DFT results

At the r2SCAN+rVV10 level, a 3-atom Fe cluster on bare β-Si3N4(0001) (lowest heaped or upright form) (remark: an atom lies within the surface; the surface is metastable, as it has a lower form) shows a shortest Fe-Fe distance in the cluster of 2.34 Å, a shortest distance to a surface N atom of 1.91 Å, a total Bader charge of the cluster of 1.91 e, a sum of the Hirshfeld spin moments of the cluster atoms of 10.4 μB and a cluster/support interaction energy with the isolated cluster kept at its adsorbed geometry (positive for attraction) of 8.91 eV.
At the PBEsol level, Fe4 cluster adsorbed on clean RuAl(110) (most stable isomer not lying flat on the surface) shows a shortest Fe-Fe distance in the cluster of 2.27 Å, a shortest distance to a surface Ru atom of 2.35 Å, a total Bader charge of the cluster of -0.08 e, a sum of the Hirshfeld spin moments of the cluster atoms of 11.1 μB and a cluster/support interaction energy with the isolated cluster kept at its adsorbed geometry (positive for attraction) of 8.79 eV.
According to r2SCAN+rVV10, Fe_5/h-BN monolayer (most stable horizontal arrangement) has a shortest Fe-Fe distance in the cluster of 2.28 Å, a shortest distance to a surface N atom of 2.09 Å, a total Bader charge of the cluster of 0.74 e, a sum of the Hirshfeld spin moments of the cluster atoms of 16.3 μB and a cluster/support interaction energy with the isolated cluster kept at its adsorbed geometry (positive for attraction) of 1.43 eV.